harmonic transition-state theory on optB88-vdW//rev-vdW-DF2 run on reaction Mo((CH3)3CN)* → Mo(CH3C(CH2)(CH3)N)* + H* on Mo(110) (remark: the same calculation in rev-vdW-DF2 missed its lab check on barriers; the barrier may be too low, as DFT didn't follow the whole path) finished: log10(k_rev/s⁻¹) at 300 °C, per site at unit coverages = 4.8